{"formula": "triclinic Mg11AuZn2Ga2", "sg": "P1", "case": "dopant pair: middle", "xc": "PBEsol", "cell parameter a [Å]": 8.367, "unit cell dimension b [Å]": 9.592, "unit-cell parameter c [Å]": 9.580, "shortest Au···Au pair distance d_min [Å]": 4.173}
{"formula": "monoclinic CaPdF5", "sg": "C2/c", "case": "O_F (site 1 of 3), 3.33% O doping", "xc": "r2SCAN", "cell parameter a [Å]": 9.189, "unit cell dimension b [Å]": 6.403, "unit-cell parameter c [Å]": 8.064}